Simulation summary

Task: estimate the r2SCAN+rVV10//rev-vdW-DF2 result for CH3(ads) → CH2(ads) + H(ads) on the Ir(111) surface (remark: the same calculation in rev-vdW-DF2 missed its lab check).
Answer: transition-state energy relative to the adsorbed reactant 0.24 eV

Q: What does PBE0-D3(BJ) give for the gas-phase reaction MoO2HCl → MoO2 + HCl (remark: not checked against measurements)?
A: The heat of reaction at 298 K (ΔH, negative if exothermic) is 302.4 kJ mol⁻¹ and the ΔS(298 K, 1 bar) for the reaction is 148 J/(mol K).

Task: estimate the HSE06 on r2SCAN geometries result for an O atom (bonded to 3 In and 1 Zn; 2.78 Å from the defect) at an O vacancy holding one H (charge -1; as H on metal; the missing O was bonded to 2 In and 2 Zn; nearest metals Zn at 2.1 Å, In at 2.2 Å, In at 2.3 Å, Zn at 2.3 Å and Ga at 3.4 Å) in amorphous InGaZnO4 of low density (5.24 g/cm³) (remark: such values missed their lab check; a learned potential made the glass; it may ionize in a larger cell; metals trap two of the electrons, and in HSE06 such forms are almost never as stable as charge +1).
Answer: ¹⁷O quadrupole coupling constant (C_Q) 2.83 MHz

Q: What does harmonic transition-state theory on RPBE//rev-vdW-DF2 give for the reaction Ru(chd)(CO)2* → Ru(chd)(CO)* + CO* on Ru(10-15) (chd: 1,3-cyclohexadiene)?
A: The log10 k_f(200 °C) in s⁻¹ is 12.8, the log10 k_f(300 °C) in s⁻¹ is 12.7, the log10 k_f(400 °C) in s⁻¹ is 12.7 and the log10 of the reverse rate coefficient in s⁻¹ per surface site at 300 °C, for unit coverages of the reacting species is 13.1.

Q: What does scalar-relativistic r2SCAN give for an isolated neutral Sr–W atom pair (lowest state found, φ defined by V(r) = (Z_1Z_2e²/4πε_0r)φ(r)) (remark: not checked against measurements; lacks spin-orbit coupling, which matters here)?
A: The screening function Φ(R = 1.1 Å) is 0.00391, the screening function Φ(R = 1.2 Å) is 0.00275, the screening function Φ(R = 1.3 Å) is 0.00195, the screening function Φ(R = 1.4 Å) is 0.00137, the screening function Φ(R = 1.5 Å) is 0.000943 and the screening function Φ(R = 1.6 Å) is 0.000639.

Q: What does PBEsol ΔSCF on r2SCAN+rVV10 geometries give for a Ru atom (in C10H10Ru; bonded to H and 9 C, and to Si of the surface) of reacted RuCp2 (rearranged) on clean NiSi(010) slab (Miller indices referred to the Pnma cell with b shortest) (at a coverage of 0.89/nm²) (remark: its lab check passed, but had no case like this; the thin slab distorts; the surface is metastable, as it has a lower form; its calibration, in a metal, may not carry over; other products may be lower; less sure for a transition metal in a compound)?
A: The Ru 3d5/2 binding energy (referenced to the Fermi level, calibrated to one measured line) is 280.89 eV.

Task: estimate the HISS result for an interstitially incorporated N2 molecule in amorphous indium-gallium oxide (In:Ga molar ratio of 2:1) (site next to a void, relaxing at q = 0 to an N2 molecule with no N–metal bonds, Fermi level at the CBM, referenced to gas-phase N2) (remark: a learned potential made the glass; not checked against measurements; without dispersion; one site in one model).
Answer: E^f (q = 0) 1.29 eV

Q: What does r2SCAN-D4//ωB97X-D3(BJ) give for the gas-phase electron-impact dissociative ionization e + SnH3(NCO) → SnH3⁺ + NCO + 2e (remark: not checked against measurements)?
A: The 0 K thermochemical limit for the reaction is 11.47 eV.

Task: estimate the PBEsol ΔSCF on r2SCAN+rVV10 geometries result for a C atom (bonded to 2 H, O and C; one of 4 alike) of intact adsorbed Si(OEt)4 on bare (110) face of RuAl (at a coverage of 1.00/nm²) (remark: not checked against measurements; at best metastable, as a reacted form is lower).
Answer: core-level C 1s binding-energy shift (relative to C bonded to 2 H, O and C in gaseous Si(OEt)4, after adding the adsorbate-free surface's work function) -1.12 eV

Task: estimate the HSE06 result for La4Rh3 (I-43d, #220) (r2SCAN-relaxed structure).
Answer: G/A (ballistic) across (001) 0.293 ×10¹⁵ S/m², G/A (ballistic) across (110) 0.295 ×10¹⁵ S/m² and G/A (ballistic) across (111) 0.287 ×10¹⁵ S/m²

Task: estimate the r2SCAN+rVV10//rev-vdW-DF2 result for the reaction CH2C(O)CHC(CH2)O* + O* → CH2C(O)CHC(CH)O* + OH* on Mo(111) (remark: not checked against measurements).
Answer: reaction energy E_rxn, non-interacting separate adsorbates 0.64 eV

Task: estimate the CCSD(T)//ωB97X-D3(BJ) result for the gas-phase dissociative electron attachment e⁻ + RuI(CO) → Ru(CO) + I⁻ (remark: not checked against measurements; a ground state's spin is unsure).
Answer: 0 K thermochemical limit for the reaction -0.43 eV

Q: What does HSE06 ΔSCF on r2SCAN+rVV10 geometries give for an O atom (bonded to C and Si, and to Hf of the surface) of intact adsorbed SiMe3(OMe) on a-HfO2 (6.7 OH/nm²) (at a coverage of 0.84/nm²) (remark: not checked against measurements; one small patch, and a learned potential made the glass)?
A: The core-level O 1s binding-energy shift (relative to O bonded to C and Si in gaseous SiMe3(OMe)) is -0.21 eV.

Q: What does a collision-limit estimate on r2SCAN-D4//PBE0-D3(BJ) give for the gas-phase reaction Rh(acnac)3 → Rh(acnac)2 + acnac (acnac: 4-methylamino-3-penten-2-onato) (remark: not checked against measurements)?
A: The log10 of the upper-bound first-order rate constant (s⁻¹) in the high-pressure limit at 200 °C is -9.4, the log10 of the upper-bound first-order rate constant (s⁻¹) in the high-pressure limit at 300 °C is -3.9 and the log10 of the upper-bound first-order rate constant (s⁻¹) in the high-pressure limit at 400 °C is -0.1.

Task: estimate the HSE06 result for a carbon-on-yttrium substitution in bixbyite Y2O3 (24d Wyckoff site with 6 oxygen neighbors, average site–O distance 2.28 Å).
Answer: minimum C–O interatomic distance in charge state +1 1.28 Å, C displacement from the ideal lattice site, charge state +1 1.22 Å, minimum C–O interatomic distance in charge state -1 1.30 Å, C displacement from the ideal lattice site, charge state -1 1.77 Å, minimum C–O interatomic distance in charge state -2 1.39 Å and C displacement from the ideal lattice site, charge state -2 1.94 Å

Task: estimate the r2SCAN+rVV10 result for the reaction Hf(MeCp)2Me(OMe) → C14H19HfO* + H* (by C-H scission; Hf(MeCp)2Me(OMe) = methoxo(methyl)bis(methylcyclopentadienyl)hafnium) at a full inhibitor layer of butanal (bound by butanal → C4H7O* + ½ H2; 4.0 per nm²), less one molecule per cell, on clean tungsten (110) surface (in-plane cell area 1.48 nm²).
Answer: q_Bader of the reacting W atom at the transition state 0.32 e, q_Bader of the reacting C atom at the transition state -0.34 e and q_Bader of the reacting H atom at the transition state -0.12 e